Simulation summary

Calculations on the etch step (*O)3SiF + FNO(g) → (*O)2SiF2 + *ONO (FNO breaking the Si-O back bond) on amorphous SiO2 with 4.1 F per nm² (at the Si that starts bonded to F at 1.56, O at 1.61, O at 1.62 and O at 1.64 Å, whose 1.64 Å bond breaks, 1.45 nm² cell) with HSE06-D3(BJ)//r2SCAN+rVV10 with a CCSD(T) cluster correction (remark: not checked against measurements; one patch of a glass that a learned potential made; one site of one small amorphous model; the surface is metastable, as it has a lower form) yield an adsorption energy of the pre-reaction complex (negative if exothermic) of -0.27 eV and a product energy minus the sum of the isolated reactant energies of -1.31 eV.